At the HISS level, the (100) surface of BaMgAg2In (I-4m2) (9.0 Å film) (remark: doubtful: it includes the strain energy of another functional's geometry) shows a surface energy per unit area of 0.66 J/m².
According to r²SCAN, manganese replacing tantalum in cubic Ta3Co (Pm-3n) (1 in 24) (remark: doubtful) has a lattice parameter along the a axis of 5.040 Å, an average distance from the dopant site to its 14 nearest neighbors of 2.908 Å and a lattice volume change on a per-atom basis of -0.558 %.